Computed values

| formula | case | theory | remark | result |
|---|---|---|---|---|
| fluorinated monoclinic HfO2(-111), with 18.3 F per nm² | surface Hf atom (bonded to 3 O and 4 F, and to O of the adsorbate; 2.1 Å below the adsorbate-free surface's top heavy atom) beside intact adsorbed EtOH, coverage 0.76 per nm² | PBEsol ΔSCF on r²SCAN+rVV10 geometries | its lab check passed, but had no case like this; the surface is metastable, as it has a lower form; a bond of the surface opens; less sure for a transition metal in a compound | Hf 4f7/2 binding energy shift relative to the substrate peak 0.94 eV |
| Si(100)-(2×1) with every dimer capped by one OH and one H, the OH groups aligned on one side of the row | Hf atom (in C9H24HfN3; bonded to 3 N, and to O of the surface) of the adsorbed product of the step O-H* + Hf(NEtMe)4 → O-Hf(NEtMe)3* + HNEtMe, adsorbed at a surface density of 0.85 × 10¹⁴ per cm² | HSE06 ΔSCF on r²SCAN+rVV10 geometries | not checked against measurements; the product may have lower forms; less sure, as electrons probably drifted into a level that the hole pulls down; less sure for a transition metal in a compound | Hf 4f7/2 BE shift (ref. Hf bound to 4 N in gaseous TEMAH) -0.06 eV |
| gaseous tetramethoxohafnium (Hf(OMe)4) | Hf atom (bonded to 4 O), isolated molecule | PBEsol ΔSCF on r²SCAN+rVV10 geometries | its lab check passed, but lacked some of these elements; less sure for a transition metal in a compound | ΔBE(Hf 4f7/2) vs. gas-phase HfCl₄ (reference Hf bonded to 4 Cl) -2.69 eV |
| dried amorphous SiO₂ surface with strained, exposed Si and a free OH density of 1.4 nm⁻² | Hf atom (bonded to 4 O, and to O of the surface) of intact adsorbed Hf(OMe)4, adsorbed at a surface density of 0.69 × 10¹⁴ per cm² | PBEsol ΔSCF on r²SCAN+rVV10 geometries | not checked against measurements; one small patch, and a learned potential made the glass; the surface is metastable, as it has a lower form; at best metastable, as a reacted form is lower; less sure for a transition metal in a compound | core-level Hf 4f7/2 binding-energy shift (relative to Hf bonded to 4 O in gaseous Hf(OMe)4) 1.45 eV |
| hydroxylated wurtzite ZnO(0001), with 5.6 bridging OH per nm² | Hf atom (in Cl3Hf; bonded to 3 Cl, and to 2 O of the surface) of the adsorbed product of the step O-H* + HfCl4 → O-HfCl3* + HCl, coverage 0.92 per nm² | PBEsol ΔSCF on r²SCAN+rVV10 geometries | not checked against measurements; the slab has an unscreened polarization field; the product may have lower forms; less sure for a transition metal in a compound | ΔBE(Hf 4f7/2) vs. gas-phase HfCl₄ (reference Hf bonded to 4 Cl) -4.89 eV |
| (0001) face of ruthenium with 25% of its hcp hollows filled by oxygen in a 2×2 superstructure | Hf atom (in Cl3Hf; bonded to 3 Cl, and to O and Ru of the surface) of the adsorbed product of the step HfCl4 → HfCl3* + Cl*, adsorbed at a surface density of 0.99 × 10¹⁴ per cm² | PBEsol ΔSCF on r²SCAN+rVV10 geometries | not checked against measurements; the product may have lower forms; less sure for a transition metal in a compound | ΔEB(Hf 4f7/2) relative to Hf bound to 4 Cl in HfCl₄(g), with the adsorbate-free work function φ added to the Fermi-referenced EB -3.19 eV |
| clean monoclinic ZrO₂(1̄11) slab | Hf atom (in C6H18HfN3; bonded to 3 N, and to 3 O of the surface) of the adsorbed product of the step Hf(NMe2)4 → Hf(NMe2)3* + NMe2*, adsorbed at a surface density of 0.75 × 10¹⁴ per cm² | PBEsol ΔSCF on r²SCAN+rVV10 geometries | not checked against measurements; the product may have lower forms; less sure for a transition metal in a compound | Hf 4f7/2 BE shift vs. Hf coordinated by 4 N in a free TDMAH molecule 0.70 eV |
| GaAs(110) with one OH adsorbed at each top-layer Ga site and one H at each top-layer As site | Hf atom (in C6H18HfN3; bonded to 3 N, and to O of the surface) of the adsorbed product of the step O-H* + Hf(NMe2)4 → O-Hf(NMe2)3* + HNMe2, adsorbed at a surface density of 0.74 × 10¹⁴ per cm² | HSE06 ΔSCF on r²SCAN+rVV10 geometries | not checked against measurements; the surface is metastable, as it has a lower form; the product may have lower forms; less sure for a transition metal in a compound | Hf 4f7/2 BE shift vs. Hf coordinated by 4 N in a free TDMAH molecule -0.34 eV |
| gaseous tetrakis(diethylamido)hafnium (Hf(NEt2)4) | Hf atom (bonded to 4 N), isolated gas-phase molecule | r²SCAN ΔSCF on r²SCAN+rVV10 geometries | its lab check passed, but lacked some of these elements; less sure for a transition metal in a compound | ΔBE(Hf 4f7/2) vs. gas-phase HfCl₄ (reference Hf bonded to 4 Cl) -4.22 eV; Hf 4f7/2 CLS in the initial-state approximation, relative to Hf bonded to 4 Cl in an isolated HfCl₄ molecule -3.67 eV; final-state contribution to the Hf 4f7/2 core-level shift relative to Hf bonded to 4 Cl in gas-phase HfCl₄ -0.55 eV |
| Mo(110) surface with a 1/2 ML (2×1) oxygen overlayer in threefold sites | Hf atom (bonded to 4 Br, and to 2 O of the surface) of intact adsorbed HfBr4, adsorbed at a surface density of 0.89 × 10¹⁴ per cm² | RPBE ΔSCF on r²SCAN+rVV10 geometries | not checked against measurements; partly dissociated, with a bond stretched by over 18%; less sure for a transition metal in a compound | ΔEB(Hf 4f7/2) relative to Hf bound to 4 Br in HfBr₄(g), with the adsorbate-free work function φ added to the Fermi-referenced EB -2.43 eV |